Calculated properties

GGA-PBE gives ZrWSSe3 (P-3m1) (superlattice with a 2 + 2 repeat) an electronic DOS in a window of about ±0.4 eV centered on the Fermi energy of 0.256 states/eV per atom.
r2SCAN meta-GGA predicts that NbWRe2P4 (Pmm2) (superlattice with a 1 + 1 repeat) has an electronic DOS in a window of about ±0.4 eV centered on the Fermi energy of 0.434 states/eV per atom.
GGA-PBE gives vacancy-ordered double perovskite Cs2WCl6 (Fm-3m) (remark: doubtful) an electronic DOS in a window of about ±0.4 eV centered on the Fermi energy of 0.822 states/eV per atom.
GGA-PBEsol predicts that TaRuRhCo (Pmmm) has an electronic DOS in a window of about ±0.4 eV centered on the Fermi energy of 0.905 states/eV per atom.